At the r²SCAN level, a Se–Se defect pair (Se_S–Se_S) in molybdenite (molybdenum disulfide) [P6_3/mmc] (2H polytype, at the measured lattice, charge 0, atom: S with 3 Mo at 2.40 Å, 5.5 Å from the defect) shows a ground-state Bader charge of S of -0.62 e and a defect-induced change in the Bader charge on sulfur of 0.00 e.
According to r²SCAN, S at a vacancy trap site in hexagonal ruthenium (Ru) [P6_3/mmc] (S coordinated by 9 Ru) has a net Bader charge of sulfur of -0.53 e and a Bader atomic volume of sulfur of 13.8 Å^3.
According to r²SCAN+rVV10, hexagonal tungsten disulfide (WS2) [P6_3/mmc] (2H phase) has a S Bader charge in its SW_3 coordination unit of -0.71 e and a W Bader charge in its WS_6 coordination unit of 1.42 e.
According to r²SCAN, S at an interstitial site (S_i) in tetragonal tantalum (Ta) [P4_2/mnm] (energetically preferred site, S with 7 neighboring Ta) has a net Bader charge of sulfur of -1.59 e and a Bader atomic volume of sulfur of 15.7 Å^3.